Within HSE06, pyrite-type GeN₂(001) (9.4 Å thick film) is found to have a theoretical band gap of 2.37 eV.